glassy InGaZnO₄, O atom (neighbours Ga at 1.81 Å (which has 4 O), Ga at 1.85 Å (4 O), Zn at 2.08 Å (4 O)), defect-free, melt-quenched sample 5 | LAK ΔSCF on r²SCAN geometries (remark: not checked against measurements; a learned potential made the glass) | core-level O 1s binding-energy shift (relative to its element's mean in the defect-free film): 0.73 eV